Computed values

formula, symmetry, system, theory, remark, result
AlI2* + NiCl2* -> AlClI2* + NiCl* on Al-terminated Ni2Al3 (10-11), -, -, harmonic transition-state theory on optB88-vdW//rev-vdW-DF2, "the same calculation in rev-vdW-DF2 missed its lab check on barriers; close to its periodic image, so may depend on the cell's size; the barrier may be far too high, as the top wasn't joined to the reactant; no saddle, as the path falls straight to the products", "log10 of the forward reaction rate per site in s⁻¹ at unit coverages and 200 °C 6.4; log10 of the forward reaction rate per site in s⁻¹ at unit coverages and 300 °C 7.4; log10 of the forward reaction rate per site in s⁻¹ at unit coverages and 400 °C 8.1; log10(k_rev/s⁻¹) at 300 °C, per site at unit coverages 4.6"
a-InZnO (In:Zn = 1:5), -, "O atom (of a hydroxyl; neighbours Zn at 1.99 Å (which has 4 O), Zn at 2.15 Å (4 O), Zn at 2.18 Å (5 O); H at 0.997 Å; 1.0 Å from the defect) at interstitial H (charge +1; as a hydroxyl; nearest metals Zn at 2.2 Å, Zn at 2.4 Å, Zn at 2.6 Å, Zn at 2.7 Å and In at 2.8 Å), 1 eV broadening applied, energy calibrant: measured ZnO peak", r2SCAN with half a core hole, such values missed their lab check; a learned potential made the glass, "photon energy at which the O K-edge absorption cross section first reaches 0.25 Mb 533.68 eV; normalized first moment of the O K-edge XAS spectrum over 528–548 eV 539.91 eV; X-ray absorption peak energy Ep (O K edge, 1st of 2 peaks) 537.0 eV; O K-edge XAS peak position (peak 2 of 2) 539.9 eV"
interstitial O in amorphous In-Ga-Zn oxide (In:Ga:Zn = 2:1:2), -, "at a site where it rests at charge 0 as a peroxide ion, with O bonded to Ga at 1.93 Å, In at 2.32 Å, In at 2.50 Å, and O bonded to Ga at 1.99 Å, Zn at 2.05 Å, Fermi level at the conduction band minimum, against ½O2", r2SCAN, "a learned potential made the glass; not checked against measurements, and a related check on crystals missed; a single hole may be bound too weakly; one site in one model; includes a lasting rearrangement of the glass", formation energy in charge state -1 0.27 eV
HCOO adsorbed on Ru(10-15) precovered with 1.2 dmpd per nm², -, "1.69 nm² cell, dmpd: 2,4-dimethylpentadienyl", optB88-vdW//rev-vdW-DF2, the same calculation in rev-vdW-DF2 missed its lab check on clean surfaces; the clean surface's cell may differ in width, "E_ads − E_ads(clean surface), positive if weaker -0.04 eV"
amorphous In-Ga-Zn-O (In:Ga:Zn = 1:2:1), -, "H atom (neighbours Ga at 1.58 Å (which has 4 O), Zn at 1.89 Å (3 O); nearest O at 2.76 and 2.77 Å; H at 2.05 Å) at an O vacancy holding two H (charge 0; as two H on metals; the missing O was bonded to 1 In, 1 Ga and 1 Zn; nearest metals Zn at 1.8 Å, Ga at 2.1 Å, In at 2.6 Å, Ga at 3.1 Å and Ga at 3.2 Å)", HSE06 on r2SCAN geometries, "such values missed their lab check, which had only other elements; a learned potential made the glass", ²H quadrupole coupling constant C_Q 0.082 MHz; asymmetry parameter of the nuclear quadrupole interaction 0.18
tetragonal SrTiO3, -, "Ir atom occupying a Ti lattice site, M_tot = 3 μ_B at q = +2, M_tot = 2 μ_B at q = +1", DD-r2SCAN, depends on the cell's size; may include a distortion of the host itself; such values missed their lab check, "Franck–Condon relaxation energy in charge state +2 after a vertical transition from charge state +1 0.87 eV; mean number of phonons emitted (Huang–Rhys factor) on relaxing in charge state +2 from the charge +1 geometry 16; accepting-mode phonon energy ħΩ for charge state +2, along the +2/+1 configuration coordinate 43 meV; Franck–Condon relaxation energy in charge state +1 after a vertical transition from charge state +2 0.89 eV; mean number of phonons emitted (Huang–Rhys factor) on relaxing in charge state +1 from the charge +2 geometry 16; accepting-mode phonon energy ħΩ for charge state +1, along the +2/+1 configuration coordinate 45 meV"
ordered Ga0.75Al0.25P, "P-43m, No. 215", "Mn atom occupying a Ga lattice site, ordered alloy", r2SCAN, -, N_unpaired (q = +1) 3; N_unpaired (q = 0) 4; N_unpaired (q = -1) 5; Mn local moment for q = +1 (PAW sphere) 3.39 Bohr magnetons; Mn local moment for q = 0 (PAW sphere) 3.78 Bohr magnetons; Mn local moment for q = -1 (PAW sphere) 4.16 Bohr magnetons
cubic zinc blende GaN with P replacing 2.08% of the anions, -, "supercell of Ga48PN47, σij = 0 for all components", r2SCAN+rVV10, -, V/N_cation 22.92 Å3
the aqueous oxidation of the Si-Si bond of Si(OH)3-Si(SiH3)(GeH3)2 (a cluster model of SiGe) by H2O2, -, "3 further explicit waters, etchant at 1 mol/L, multistep oxidation", PBE0-D3(BJ)/SMD//B3LYP-D4, this method missed its lab check, "complexation free energy at 25 °C (reactant complex minus separated reactants) 6.0 kJ/mol; Gibbs energy of activation for TS1 measured from the separated reactants (Si-O formation and H transfer, 25 °C) 67.6 kJ/mol; relative Gibbs energy of the intermediate adduct (25 °C, separated reactants taken as zero) 65.2 kJ/mol; Gibbs free energy of TS2 (Si–O bond formation, Si–Si and O–O bond cleavage, 2 H transfers) relative to the separated reactants at 25 °C 82.4 kJ/mol; relative Gibbs energy of the post-reaction complex (25 °C, separated reactants as zero) -485.8 kJ/mol"
"Si(100)-(2×1):H,NH2 with one of each on every dimer and all NH2 along the same edge of the row", -, "Ga atom (bonded to 3 C, and to N of the surface) of intact adsorbed GaMe3, adsorbate coverage of 0.85 per nm²", HSE06 ΔSCF on r2SCAN+rVV10 geometries, "its lab check passed, but had no case like this; its calibration, in a metal, may not carry over", "Ga 2p3/2 binding energy (referenced to the vacuum level of the adsorbate-free surface, calibrated to one measured line) 1120.23 eV"
N interstitial near the SiO2/Si3N4 interface, -, "distance to interface 1 = 1.7 Å, in a-SiO2, CN(Si) = 3 at q = +1, CN(Si) = 2 at q = -3", HSE06, one site in one model; includes a wider rearrangement of the stack; the defect moves or rebonds away from this site; not converged with the cell's size; its depth differs with its charge; this method missed its lab check, "spacing of the (q/q−1) and (q+1/q) charge transition levels, U_eff = ε(q/q−1) − ε(q+1/q), at q = 0 1.13 eV; spacing of the (q/q−1) and (q+1/q) charge transition levels, U_eff = ε(q/q−1) − ε(q+1/q), at q = -1 0.85 eV; spacing of the (q/q−1) and (q+1/q) charge transition levels, U_eff = ε(q/q−1) − ε(q+1/q), at q = -2 -0.09 eV"
Sc(CH3NCH2) on the Sc/Si-terminated ScSi(010) surface (c < a < b setting), -, -, r2SCAN+rVV10//rev-vdW-DF2, the same calculation in rev-vdW-DF2 missed its lab check, "formation energy (reference phases: Sc(s), CH4(g), NH3(g), H2(g)) 1.28 eV"
hydroxylated (-111) facet of m-HfO2 bearing 2.3 terminal and 2.3 bridging OH groups plus 2.3 adsorbed H2O per nm², -, "N atom (in C6H18N3Zr; bonded to 2 C and Zr; one of 2 alike) of the adsorbed product of the step O-H* + Zr(NMe2)4 → O-Zr(NMe2)3* + HNMe2, adsorbate coverage of 0.76 per nm²", r2SCAN+rVV10, the product may have lower forms, d_N-C 1.45 angstrom; d_N-Zr 2.09 angstrom; vertical offset Δz from the highest non-H atom of the pre-adsorption surface 2.6 angstrom
(0001)-oriented wurtzite AlN between shorted (111)-oriented platinum electrodes, -, "8 cation planes thick, fcc Pt strained to fit the film, abrupt single-domain model, with 1/3 N removed for each outermost cation at its top interface, polarized away from the top interface", HSE06 band edges on the r2SCAN+rVV10 line-up, this method missed its lab check; an electrode reconstructed, electron barrier height for polarization directed away from the interface 2.99 eV; Schottky barrier for electrons ΦBn (P toward the contact) 3.51 eV; hole barrier Φh at the interface with negative bound polarization charge 2.69 eV; hole Schottky barrier height with polarization pointing toward the interface 2.17 eV
substitutional H on an O site (H_O) in low-density amorphous InGaZnO4 (5.53 g/cm³), -, averaged across sites, HSE06 (relaxed in HSE06) + transition-state theory with r2SCAN prefactors, a learned potential made the glass; not checked against measurements, "log10 of the hop rate (s⁻¹) for the lowest-barrier H jump between metal atoms, charge state +1, 100 °C -4.8; log10 of the hop rate (s⁻¹) for the lowest-barrier H jump between metal atoms, charge state +1, 250 °C 0.4; log10 of the hop rate (s⁻¹) for the lowest-barrier H jump between metal atoms, charge state +1, 400 °C 3.3"
"one Ca atom on free-standing monolayer 1T-SnS2 with two S vacancies, one in each face and as close as they can be", -, -, rev-vdW-DF2 on r2SCAN+rVV10 geometries, not checked against measurements; may not be converged, cross-layer diffusion barrier starting at the landing site 2.17 eV